Computed values

* NH$_2$/NH-terminated β-Si$_3$N$_4$(0001) (6.0 NH$_2$ nm⁻², 6.0 NH nm⁻²), reaction N-H* + SiMe(NMe2)3 → N-SiMe(NMe2)2* + HNMe2 (first ligand exchange), slab model with a 1.50 nm² lateral cell: rev-vdW-DF2//r2SCAN+rVV10 (remark: not checked against measurements) ΔE$_{ads}$ before reaction (negative if bound) -0.55 eV, reaction energy ΔE, separated reactants → separated products -0.29 eV, reaction energy from separated reactants to adsorbed products, before desorption -0.60 eV, desorption energy E$_{des}$ (gaseous product) 0.32 eV